Calculated properties

reaction FCO(g) + e⁻ → CF⁺(g) + O(g) + 2e⁻ | r2SCAN-D4//ωB97X-D3(BJ) (remark: not checked against measurements) | thermochemical threshold energy at 0 K 16.56 eV
bare amorphous InGaZnO4, reaction Ta(NMe2)5 → Ta(NMe2)4* + NMe2* (dissociative adsorption), A = 1.16 nm² per surface cell | rev-vdW-DF2//r2SCAN+rVV10 (remark: r2SCAN+rVV10 missed its lab check on barriers; one patch of a glass that a learned potential made; other bonds change too) | activation barrier (from the adsorbed state) 0.67 eV | transition-state energy (relative to the separated reactants) -1.76 eV | reverse barrier 1.39 eV | overall barrier (largest rise from any state to a later one) 0.67 eV